First-principles data

S0.37Ge0.32Se0.31 glass
functional: r2SCAN with HSE06's shift
remark: a learned potential made the glass; this method failed a lab check: Tauc gap, between like materials
theoretical Tauc optical gap: 1.832 eV

Se0.72As0.23Ge0.05 glass
functional: r2SCAN with HSE06's shift
remark: a learned potential made the glass; this method failed a lab check: Tauc gap, between like materials
theoretical Tauc optical gap: 1.576 eV

Si0.38Se0.33As0.29 glass
functional: r2SCAN with HSE06's shift
remark: a learned potential made the glass; this method failed a lab check: Tauc gap, between like materials
theoretical Tauc optical gap: 1.666 eV

amorphous Nb29Ta26Ti14Te31 oxide
functional: r2SCAN with HSE06's shift
remark: a learned potential made the glass
theoretical Tauc optical gap: 3.969 eV
n (λ = 633 nm): 2.165

Si0.79Mg0.15Al0.06Ox glass
functional: r2SCAN with HSE06's shift
remark: a learned potential made the glass
theoretical Tauc optical gap: 6.734 eV
n (λ = 633 nm): 1.505

silicon strontium oxynitride glass (Si0.83Sr0.17O0.515N0.877)
functional: r2SCAN with HSE06's shift
remark: a learned potential made the glass
theoretical Tauc optical gap: 4.712 eV
n (λ = 633 nm): 1.858

Zr0.84Al0.16Ox glass
functional: r2SCAN with HSE06's shift
remark: a learned potential made the glass
theoretical Tauc optical gap: 5.252 eV
n (λ = 633 nm): 2.113

amorphous Zr50Hf36Mg14 oxide
functional: r2SCAN with HSE06's shift
remark: a learned potential made the glass
theoretical Tauc optical gap: 5.210 eV
n (λ = 633 nm): 2.109

S0.36Ge0.34Te0.3 glass
functional: r2SCAN with HSE06's shift
remark: a learned potential made the glass; this method failed a lab check: Tauc gap, between like materials
theoretical Tauc optical gap: 0.941 eV

Se0.32As0.28Ge0.23S0.17 glass
functional: r2SCAN with HSE06's shift
remark: a learned potential made the glass; this method failed a lab check: Tauc gap, between like materials
theoretical Tauc optical gap: 1.380 eV

TiZrOx glass (Ti:Zr = 50:50)
functional: r2SCAN with HSE06's shift
remark: a learned potential made the glass
theoretical Tauc optical gap: 4.260 eV
n (λ = 633 nm): 2.304

Al0.86Hf0.14Ox glass
functional: r2SCAN with HSE06's shift
remark: a learned potential made the glass
theoretical Tauc optical gap: 5.934 eV
n (λ = 633 nm): 1.751